When a cobalt-for-copper substitution (Co_Cu) in copper germanium telluride (No. 8) (on 1 of 10 sublattice sites) is calculated with DFT (PBEsol), the D(E) averaged from about 0.4 eV below to about 0.4 eV above EF is 0.305 states/eV per atom, the spin polarization near EF is -10.00 %, the net magnetic moment of the simulation cell (spin only) is 1.245 μB and the highest spin moment of any atom is 1.036 μB.
When Fe2Co2Ni3Au5 (Cm) is calculated with DFT (PBEsol), the ρ_calc is 14.30 g cm⁻³, the average nearest-neighbor distance is 2.520 Å, the lattice constant a is 7.126 Å, the lattice constant b is 7.862 Å, the c-axis length is 6.029 Å and the β (conventional cell) is 107.1 degrees.